Simulation summary

Crystal; Symmetry; Case; Functional; Electron effective mass [m_0]
chalcopyrite magnesium germanium diarsenide; -; +2.4% biaxial strain in the (100) plane, other dimensions held; GLLB-SC; 0.09
CuAu-ordered In₀.₅Al₀.₅As; P4̄m2; at 2 GPa; r²SCAN; 0.10